Q: What does PBEsol+DMFT give for PtPd5GeSi2(010) (No. 38) (11.2 Å thick layer)?
A: The largest lasting moment of a d shell in the paramagnet is 0.014 μB, the largest instantaneous moment of a d shell is 0.730 μB and the mass enhancement of the quasiparticles is 1.008.

Task: estimate the HSE06 result for Ag6SiGeTe8 (No. 6).
Answer: theoretical band gap 0.00 eV

Task: estimate the PBEsol result for the (001) facet of indium gallium telluride InGaTe3 (No. 14) (16.6 Å thick layer).
Answer: surface energy 0.32 J/m²

Task: estimate the TASK result for SiGeS4 (No. 88).
Answer: mean electron mass 0.48 electron masses